- reaction Ru(CH2C(CH)CH2)* → Ru* + CH2C(CH)CH2* on Ru/Si-terminated CsCl-type RuSi(110): RPBE//rev-vdW-DF2 (remark: this method puts whole depositions too far uphill) ΔE_rxn (species adsorbed separately) 1.23 eV
- cleavage of chlorine from surface-bound SiClCH₃, with SiCH₃ and Cl both staying adsorbed, on tetragonal WSi₂(112) terminated by silicon: r2SCAN+rVV10//rev-vdW-DF2 (remark: not checked against measurements) ΔE_rxn (species adsorbed separately) -0.32 eV
- reaction Cu(hfac)2* → Cu(CF3C(O)CC(CF3)O)(hfac)* + H* on Al-terminated θ-CuAl2(001), hfac: hexafluoroacetylacetonate: optB88-vdW//rev-vdW-DF2 (remark: this method puts whole depositions too far uphill) ΔE_rxn (species adsorbed separately) 0.61 eV
- the reaction SiFI3* → SiI3* + F* on Si-terminated CoSi2(111): rev-vdW-DF2 (remark: not checked against measurements) ΔE_rxn (species adsorbed separately) -0.77 eV
- a-HfO₂ with a surface OH coverage of 6.7 per nm², reaction [I]* + Hf(NMe2)4 → NMe2* + [I]Hf(NMe2)3 (Hf(NMe2)4 = tetrakis(dimethylamido)hafnium) at a full inhibitor layer of iodoethane (bound by EtI → C2H5* + I*; 1.7 per nm²), less one molecule per cell,, simulation cell cross-section 1.19 nm²: r2SCAN+rVV10 (remark: not checked against measurements; in the adsorbed product the ligand only bridges to the surface; one patch of a glass that a learned potential made; other bonds change too) ΔE_rxn (separated reactants → adsorbed products) -1.93 eV
- (100) surface of Si₀.₅Ge₀.₅ in the 2×1 reconstruction with one Cl at each end of every dimer, etch step (*Ge)(*Si)(*SiCl)GeCl + HCl(g) → (*Ge)(*SiCl)GeCl2 + *SiH (HCl breaking the Ge-Si back bond), at the Ge that starts bonded to Cl at 2.16, Si at 2.41, Si at 2.47 and Ge at 2.44 Å, whose 2.41 Å bond breaks, 1.22 nm² cell: RPBE//r2SCAN+rVV10 (remark: not checked against measurements; one random arrangement of the alloy; other bonds change too; the product probably lies well above its usual form) ΔE_rxn from isolated reactants to product 1.62 eV
- cyclo[C(C)CCHCHCH]* ⟶ CHCHCHC(C)C* on NiSi(111) with mixed Ni/Si termination: optB88-vdW//rev-vdW-DF2 (remark: not checked against measurements; the surface itself rearranges) ΔE_rxn (species adsorbed separately) 1.00 eV
- the reaction SiHCl* → SiH* + Cl* on Mo/Si-terminated tetragonal MoSi2(110): r2SCAN+rVV10//rev-vdW-DF2 (remark: not checked against measurements) ΔE_rxn (species adsorbed separately) -0.28 eV
- Ir(C₂H₄)₂* → Ir(C₂H₄)* + C₂H₄* on Si-terminated IrSi(011) (lattice parameters b < a < c): optB88-vdW//rev-vdW-DF2 (remark: this method puts whole depositions too far uphill) ΔE_rxn (species adsorbed separately) 0.09 eV
- surface reaction CCHCHCHCC_ads → CHCHCHC_ads + C2_ads on RuAl(100), Al termination: r2SCAN+rVV10//rev-vdW-DF2 (remark: not checked against measurements) ΔE_rxn (species adsorbed separately) 0.59 eV
- the reaction CHNH2* → NH2* + CH* on Si-terminated NiSi2(111): r2SCAN+rVV10//rev-vdW-DF2 (remark: not checked against measurements) ΔE_rxn (species adsorbed separately) -0.36 eV
- Si(100) 2×1 with both atoms of every dimer bearing one F, etch step (*Si)2SiF2 + H(g) → (*Si)SiHF2 + *Si• (H• breaking the Si-Si back bond; once the site has reacted with 1 F2), 1.18 nm^2 surface supercell: HSE06-D3(BJ)//r2SCAN+rVV10 (remark: not checked against measurements; its electronic state is in doubt) best-site reaction energy, ΔE_r, with the separated reactants as the zero of energy -1.26 eV
- reaction CH₂NC* → CH₂* + CN* on Ni-terminated δ-Ni₂Si(100) (axes b < a < c): RPBE//rev-vdW-DF2 (remark: not checked against measurements) ΔE_rxn (species adsorbed separately) -0.28 eV
- Ir(111) with 1.0 F per nm² on its terrace, etch step *IrF3 + *F → IrF4(g) (the Ir is an adatom, and takes F from the terrace), 1.02 nm² cell: rev-vdW-DF2//r2SCAN+rVV10 (remark: not checked against measurements) reaction energy with the adsorbed products as the final state 0.55 eV, ΔE_reaction (product adsorbed, most stable form found) 0.52 eV
- breakdown of CH₂C(C)CH already adsorbed on ruthenium (10-11) into CH₂CC* and CH*: RPBE//rev-vdW-DF2 (remark: not checked against measurements) ΔE_rxn (species adsorbed separately) -0.86 eV
- H–I bond cleavage in adsorbed HI, leaving H* and I*, on IrAl(110) with mixed Al/Ir termination: RPBE//rev-vdW-DF2 (remark: not checked against measurements) ΔE_rxn (species adsorbed separately) -1.71 eV
- the reaction Rh(C2H4)2(acac)* + O* → Rh(CH3C(O)CHC(CH2)O)(C2H4)2* + OH* on Rh(211), acac: acetylacetonate: r2SCAN+rVV10//rev-vdW-DF2 (remark: this method puts whole depositions too far uphill; the slab's lower magnetic state isn't used) ΔE_rxn (species adsorbed separately) -1.66 eV
- the reaction MoO2I2* + BH2* → MoO2I* + BH2I* on Mo(321): RPBE//rev-vdW-DF2 (remark: this method puts whole depositions too far uphill) ΔE_rxn (species adsorbed separately) 1.24 eV
- the reaction chain-C6* → CCCCC* + C* on Si-terminated PtSi(011) (axes b < a < c), chain-C6: a chain of bare carbon atoms: optB88-vdW//rev-vdW-DF2 (remark: not checked against measurements) ΔE_rxn (species adsorbed separately) 1.82 eV
- Y₂O₃ (amorphous), reaction Y-O + HF → Y-F + H-O of one molecule with one Y-O bond, one typical reaction site, bond length 2.19 Å, first shell of the attacked Y: 6 O, of the leaving O: 4 Y at 107°, 110° and 133° to the bond: r2SCAN+rVV10 (remark: this method missed its lab check on reaction energies; a learned potential made the glass; other bonds change too; the search is unsure in glasses with a metal; the molecule falls apart with no barrier; the attacked bond doesn't fully break) net reaction energy E_rxn (reference: molecule in vacuum and empty glass matrix, negative values favorable) -1.35 eV
- CH₃CH* ⟶ CH₂CH* + H* at the Si-terminated (011) facet of RhSi (MnP structure type, lattice constants b < a < c): RPBE//rev-vdW-DF2 (remark: not checked against measurements) ΔE_rxn (species adsorbed separately) 0.10 eV
- reaction (Cp)* → cyclo[CCHCHCHCH]* + H* on Si-terminated ZrSi2(021) (axes c < a < b): optB88-vdW//rev-vdW-DF2 (remark: not checked against measurements) ΔE_rxn (species adsorbed separately) -0.52 eV
- the reaction Al(CH3CH(CH2)CH3)(acac)* → Al(CH3CH(CH2)CH3)* + acac* on Al/Rh-terminated RhAl(110), acac: acetylacetonate: r2SCAN+rVV10//rev-vdW-DF2 (remark: this method puts whole depositions too far uphill) ΔE_rxn (species adsorbed separately) 0.98 eV
- pristine Cu(111), reaction MoO2Cl2 → MoO2Cl* + Cl* at a full inhibitor layer of butylphosphonic acid (bound by BuPO3H2 → PC4H10O3* + ½ H2; 5.4 per nm²), simulation cell cross-section 1.48 nm²: r2SCAN+rVV10 (remark: not checked against measurements; includes a rearrangement of the surface; the inhibitors move aside, over an unknown barrier) ΔE_rxn (separated reactants → adsorbed products) 0.21 eV
- reaction BC* → B* + C* on Al/Sc-terminated Al3Sc(111): optB88-vdW//rev-vdW-DF2 (remark: not checked against measurements; the surface itself rearranges; an adsorbed atom has sunk below the surface) ΔE_rxn (species adsorbed separately) 0.26 eV
- amorphous Al2O3 with 7.2 OH per nm², reaction [C2H3O2]* + MoO2Br2 → Br* + [C2H3O2]MoO2Br* at a full inhibitor layer of acetic acid (bound by AcOH + OH* → C2H3O2* + H2O; 5.4 per nm²), 1.11 nm² cell: ωB97M-V//r2SCAN+rVV10 (remark: not checked against measurements; a chelated product may be lower; includes a rearrangement of the surface; one patch of a glass that a learned potential made; other bonds change too; the reference layer relaxed to a lower form; the slab has a lower form) ΔE_rxn (separated reactants → adsorbed products) 0.24 eV
- reaction TiCpNCl* → TiNCl* + (Cp)* on N/Ti-terminated TiN(100): optB88-vdW//rev-vdW-DF2 (remark: this method puts whole depositions too far uphill) ΔE_rxn (species adsorbed separately) 1.27 eV
- hydrogenated amorphous silicon carbide (SiC:H) with 42% H (modelled as Si40C44H60), reaction Si-C + HF → Si-F + H-C of one molecule with one Si-C bond, at one 1.92 Å bond picked as typical, with the attacked Si bonded to 4 C, and the leaving C to 2 H and 2 Si at angles of 103°, 109° and 120° to the bond: r2SCAN on r2SCAN+rVV10 geometries (remark: the same calculation in r2SCAN+rVV10 missed its lab check on reaction energies; the glass is a bond-switching model) net reaction energy E_rxn (reference: molecule in vacuum and empty glass matrix, negative values favorable) 0.00 eV
- MoO₂(NH₃)*-to-MoO(NH₂)(OH)* conversion on Mo/N-terminated beta-Mo₂N(001): optB88-vdW//rev-vdW-DF2 (remark: this method puts whole depositions too far uphill) ΔE_rxn (species adsorbed separately) 0.26 eV
- amorphous SiO2 with 4.1 OH per nm², reaction [C2H3O2]* + AlMe2(OiPr) → Me* + [C2H3O2]AlMe(OiPr) (AlMe2(OiPr) = isopropoxodimethylaluminium) at a full inhibitor layer of acetic acid (bound by AcOH + OH* → C2H3O2* + H2O; 3.4 per nm²), 1.45 nm² cell: ωB97M-V//r2SCAN+rVV10 (remark: not checked against measurements; one patch of a glass that a learned potential made; the slab has a lower form) ΔE_rxn (separated reactants → adsorbed products) -1.99 eV, overall reaction energy, separated reactants to separated products -1.03 eV
- non-crystalline Si₃N₄ with 4.3 surface NH₂ and 4.3 surface NH per square nanometer, reaction N-H* + HfCl4 → N-HfCl3* + HCl at a full inhibitor layer of dichlorodimethylsilane (bound by SiMe2Cl2 + H* → SiC2H6Cl* + HCl; 2.6 per nm²), less one molecule per cell,, simulation cell cross-section 1.16 nm²: optB88-vdW//r2SCAN+rVV10 (remark: not checked against measurements; its edge-sharing tetrahedra may be unusually reactive; one patch of a glass that a learned potential made; the slab has a lower form) overall reaction energy, separated reactants to separated products -0.04 eV
- native oxide of tungsten, modeled as amorphous WO₃ with 4.1 OH per nm², reaction MoCl5 → MoCl4* + Cl* at a full inhibitor layer of (dimethylamino)trimethylsilane (bound by SiMe3(NMe2) + H* → SiC3H9* + C2H7N; 2.7 per nm²), simulation cell cross-section 1.46 nm²: r2SCAN+rVV10 (remark: not checked against measurements; a surface atom is drawn up, over an unknown barrier; one patch of a glass that a learned potential made) ΔE_rxn (separated reactants → adsorbed products) -0.30 eV